Calculated properties

splitting of surface-bound SiFI into surface-bound SiI and one fluorine adatom on the molybdenum/silicon-terminated (110) face of tetragonal MoSi2 / harmonic transition-state theory on r2SCAN+rVV10//rev-vdW-DF2 (remark: the same calculation in rev-vdW-DF2 missed its lab check on barriers; only an estimate, as no saddle converged) / lg(k_fwd/s⁻¹) at 200 °C 0.3 / lg(k_fwd/s⁻¹) at 300 °C 2.5 / lg(k_fwd/s⁻¹) at 400 °C 4.0 / log10 of the reverse rate coefficient in s⁻¹ per surface site at 300 °C, for unit coverages of the reacting species 4.4
Aurivillius-phase Ta2Bi2SrO9 (space group Cmc21), B_Sr center / r2SCAN with HSE06 band edges (remark: this method missed its lab check) / maximum stable charge state 1 e / lowest stable net charge 0.00 e
hafnon (HfSiO4), (F_O–v_Hf) defect complex, charge 0, spin 1/2, about C1 symmetry, nucleus: Si with 4 O at 1.60 to 1.69 Å, 1.69 Å from the atom with the most spin / DD-PBE0 on HSE06 geometries (remark: this charge is never the stable one) / spin-up minus spin-down electron count in the atom's Voronoi cell -0.004 electrons
the gas-phase dissociative electron attachment e⁻ + Hf(OMe)4(PMe3) → Hf(OMe)4⁻ + PMe3 / PBE0-D3(BJ)//ωB97X-D3(BJ) (remark: not checked against measurements) / thermochemical threshold at 0 K 1.23 eV
diamond-cubic Ge, Mn_Ge center, neutral defect with 3 unpaired electrons, concentration 1 × 10²⁰ cm⁻³, T = 300 K, RTA / HSE06 (partly with r2SCAN force constants) + T-matrix and Boltzmann transport (remark: the same calculation in r2SCAN missed its lab check; leaves out scattering by the defect's spin or reorientation; from a small supercell, whose images affect the defect strongly) / phonon frequency at 50% cumulative lattice thermal conductivity 0.99 THz / phonon mean free path ℓ at which the normalised accumulated κ is 50% 400 nm
HfZrO4 (space group Pc), Al on Hf's site next to Y on Hf's site, polar orthorhombic phase, Hf and Zr in alternate (001) planes, charge -1, spin 1/2, about C1 symmetry / DFT-HSE06 (remark: this charge is never the stable one) / net unpaired spin on all aluminum atoms combined -0.01 electrons / net unpaired spin on all hafnium atoms combined 0.00 electrons / net unpaired spin on all oxygen atoms combined 1.02 electrons / net unpaired spin on all yttrium atoms combined 0.00 electrons / net unpaired spin on all zirconium atoms combined -0.01 electrons
wurtzite AlN (space group P63mc), Hf on Al's site next to Sc on Al's site, charge 0, spin 1/2, about C1 symmetry, nucleus: Al with 4 N at 1.88 to 1.89 Å, 5.4 Å from the atom with the most spin / r2SCAN on HSE06 geometries / ²⁷Al quadrupolar coupling constant 1.67 MHz / spin-up minus spin-down electron count in the atom's Voronoi cell 0.005 electrons
monoclinic ZrO2 (space group P21/c), vanadium (V, which isn't a vacancy) on Zr's site, charge +2, spin 1/2, about C1 symmetry / DFT-HSE06 (remark: a lower, rearranged state exists) / net unpaired spin on all oxygen atoms combined 1.05 electrons / net unpaired spin on all vanadium atoms combined -0.02 electrons / net unpaired spin on all zirconium atoms combined -0.03 electrons
the gas-phase protolysis Rh(acac)(cod) + H2O2 → Rh(OOH)(cod) + Hacac, Hacac: acetylacetone (enol), acac: acetylacetonate, cod: 1,5-cyclooctadiene / ωB97X-D3(BJ) / distance between the Rh and O atoms of the reacting bond in the first reactant 2.05 Å / Rh-O Mayer BO (reacting bond, reactant 1) 0.70 / atomic charge of Rh in the first reactant from Hirshfeld population analysis 0.34 e / H–O interatomic distance for the bond undergoing reaction in the second reactant 0.97 Å / second-reactant Mayer bond order for the H–O bond that undergoes reaction 0.98
bare Al(111), ordered monolayer of the phosphonic acid C4H11O3P (R-PO(OH)2 → RPO3* + H2, R = butyl), 4.84 molecules per nm², 1 per cell / BEEF-vdW on rev-vdW-DF2 geometries (remark: this kind of calculation missed its lab check; such changes were mostly too negative; a thicker slab binds a little more weakly; the molecules pull a cation off the surface, and may etch it) / work function shift ΔΦ on coating -1.77 eV
aqueous conversion of [Zr(C4H4O5)(OH)2(H2O)2] (distorted pentagonal bipyramidal, singlet, ligand bound by 1 alcohol OH and 2 carboxyl O, protonated at coordinated alcohol O) to [Zr(C4H5O5)(OH)3(H2O)] (octahedral, singlet, ligand bound by 1 alcohol OH and 1 carboxyl O, protonated at carboxyl O and coordinated alcohol O), balanced by liquid water; ligand, in any protonation state: L-malate / r2SCAN-D4/SMD//B3LYP-D4 with no outer waters (remark: not checked against measurements) / standard-state Gibbs free energy change (25 °C) 6.8 kJ/mol
elementary step SiH3CH3* → SiH2CH3* + H* on the Ni/Si-terminated NiSi(111) surface precovered by 0.6 iPr-dad nm⁻², 1.54 nm² cell, iPr-dad: 1,4-diisopropyl-1,4-diazabutadiene / optB88-vdW//rev-vdW-DF2 (remark: not checked against measurements; an adsorbed state may be short-lived) / reaction energy with each species adsorbed separately -1.19 eV
gas-phase reaction of Cu(dmap)2 with atomic hydrogen to give Cu(CH3N(CH3)CH2CH(CH2)O)(dmap) and H2, dmap: 1-dimethylamino-2-propoxide / PBE0-D3(BJ) on a saddle from the learned potential OrbMol-v2 (remark: not checked against measurements; DFT didn't confirm this saddle) / saddle-point electronic energy on the singlet PES relative to the reactant asymptote 152.7 kJ/mol
monoclinic HfO2 (space group P21/c), Sn on Hf's site next to W on Hf's site, charge +1, spin 1/2, about C1 symmetry, nucleus: Hf with 7 O at 2.03 to 2.24 Å, 3.29 Å from the atom with the most spin / PBEsol on HSE06 geometries (remark: hardly checked against measurements for such a metal; the isotropic part lacks core polarization) / isotropic hyperfine coupling constant of ¹⁷⁷Hf 6.97 MHz / ¹⁷⁷Hf dipolar HFC A_dip (A∥ = A_iso + 2A_dip) 0.41 MHz
rhombohedral NbLiO3 (space group R3c), Cu_Nb center / r2SCAN with HSE06 band edges (remark: this method missed its lab check on levels) / E_ZPL (hole capture, initial charge -3) 2.65 eV / Franck-Condon shift d_FC for capture of a hole by a center of charge -3 0.71 eV / average phonon energy ⟨ħω⟩ for hole trapping at a defect of charge -3 76 meV / lower bound on the electron–phonon coupling strength (Huang–Rhys S) for hole capture at defect charge -3 9.4 / classical NMP hole-capture barrier (initial charge state -3) 1.32 eV / emission linewidth at room temperature for hole capture by the -3 charge state 0.58 eV
a-In-Ga-O (cation ratio In:Ga = 1:2), O atom (bonded to 2 In and 1 Ga; 3.10 Å from the defect) at an O vacancy with one H 3.4 Å away (charge +1; as H on metal; the missing O was bonded to 1 In and 3 Ga; the metals nearest to the vacant site are Ga at 1.8 Å, Ga at 2.0 Å, Ga at 2.2 Å, In at 2.7 Å and Ga at 3.3 Å) / DFT-r2SCAN (remark: not checked against measurements; a learned potential made the glass; without the cell's charged background, about 0.2 eV higher per unit of positive charge; with the core hole its sign may differ) / initial-state ΔBE(O 1s) vs. the O mean in the defect-free film -0.02 eV / O 1s binding energy shift without final-state effects, relative to the same atom in the absence of the defect -0.01 eV
amorphous Ga-Zn oxide (Ga:Zn = 1:2), O atom (bonded to 1 Ga and 3 Zn; 3.33 Å from the defect) at an O vacancy (charge +2; the missing O was bonded to 4 Zn; nearest metals Zn at 1.9 Å, Zn at 2.1 Å, Zn at 2.4 Å, Zn at 3.0 Å and Zn at 3.3 Å) / DFT-r2SCAN (remark: such values missed their lab check; a learned potential made the glass; the sign means little, as η is near 1) / C_Q(¹⁷O) 3.00 MHz / asymmetry η_Q of the quadrupole coupling tensor 0.91
In-Ga-Zn oxide (amorphous, 3:1:2 metal atomic ratio), Zn atom (bonded to 4 O; 3.95 Å from the defect) at interstitial H (charge -1; as H on metal; nearest metals In at 1.9 Å, In at 2.0 Å, Zn at 2.3 Å, Zn at 2.8 Å and In at 3.2 Å) / LAK on r2SCAN geometries (remark: such values missed their lab check; a learned potential made the glass; usually not the lowest form at this charge) / QCC C_Q for Zn-67 -27.9 MHz
Al3Ir (space group P63/mmc), free-standing 0.43 nm thick (11-20) film, 2 atomic layers / DFT-r2SCAN (remark: this method missed its lab check on elements' work functions) / work function 4.65 eV
In-Ga-Zn oxide (amorphous, 3:1:1 metal atomic ratio), O atom (bonded to 3 In and 1 Ga; 2.72 Å from the defect) at an O vacancy (charge +2; the missing O was bonded to 3 In; nearest metals In at 2.2 Å, In at 2.5 Å, In at 3.1 Å, Ga at 3.5 Å and In at 3.5 Å) / HSE06 on r2SCAN geometries (remark: such values missed their lab check; a learned potential made the glass) / C_Q(¹⁷O) 3.57 MHz
near-interface O dangling bond bonded to three Hf for a-HfO2 on 1L-MoS2, 1.4 Å into the amorphous HfO2 from interface 2, total charge 0, reaction: O-H + H′2 → O-H′ + HH′ / r2SCAN+rVV10 (remark: one path at one site in one model; not checked against measurements) / E_rel of the initial state (ref. charge-neutral passivated site alone and free H2) 0.33 eV / FS energy vs. lone neutral passivated center and H2(g) 0.33 eV
the reaction Si2Cl6* → 2 SiCl3* on Si-terminated C54-TiSi2(111) precovered with 3.3 (Cp) per nm², 1.82 nm² cell / optB88-vdW//rev-vdW-DF2 (remark: the same calculation in rev-vdW-DF2 missed its lab check on clean surfaces' barriers; only an estimate, as no saddle converged; the clean surface's cell may differ in width; the clean surface's value is doubtful; it binds differently on the clean surface) / difference in gas-referenced transition-state energy between the covered and clean surfaces (covered − clean) 1.19 eV
8-formula-unit SrTiO3 perovskite supercell with 2 Nd substituted for Sr and 2 Al for Ti, one quasi-random cell, stress-free, space group Amm2, pseudocubic axes a ≤ b ≤ c / DFT (LDA) (remark: the same calculation in r2SCAN+rVV10 missed its lab check; functionals disagree on whether it's polar; the cell is polar, so this may be a frozen ferroelectric's response; omits the quantum motion that keeps real SrTiO3 non-polar) / frequency of the soft mode polarized along a 62 1/cm / soft-mode frequency ω_s in the b direction 58 1/cm / soft TO mode frequency for E ∥ c 58 1/cm / ratio of the soft-mode dielectric strength to the ionic permittivity along a 0.85 / relative weight of the soft mode in the phonon part of the permittivity (E ∥ b) 0.14 / relative weight of the soft mode in the phonon part of the permittivity (E ∥ c) 0.14
polar orthorhombic (Pca21) Hf0.5Zr0.5O2 with Y on 3.12% of the cation sites and H on 1.56% of the anion sites, zero external stress, single Zr16Hf15YO63H SQS cell, concerted ferroelectric switching via tetragonal geometry / r2SCAN+rVV10 / average volume per cation in the transition-state structure 33.68 Å^3 / calculated band gap E_g (at the transition state) 4.76 eV